DFT results

Within hybrid DFT (HSE06), Cu on Zn's site next to Sn on Zn's site in wurtzite ZnO (space group P63mc) (charge +2, spin 1/2, about C1 symmetry, nucleus: Cu with 4 O at 1.89 to 2.30 Å, part of the defect and with the most spin) (remark: transition-metal guests' couplings missed their lab check; much of the isotropic part may be the PAW potential's error; the orbital term is left out, and may be large) is found to have a principal value of A(⁶³Cu) closest to zero of 25.3 MHz, a principal copper-63 hyperfine component of intermediate magnitude of 54.0 MHz, a largest-magnitude principal ⁶³Cu HFCC of -820 MHz and a core-shell contribution to the ⁶³Cu isotropic HFCC of -238 MHz.